MgMo3F20 [No. 12] was studied in r²SCAN+U+rVV10, where its shear modulus equals 6 GPa and its Young's modulus equals 17 GPa.